DFT-r2SCAN predicts that Ru5Nd2B4 (space group Fmmm, #69) has a cell volume per atom of 14 Å^3/atom.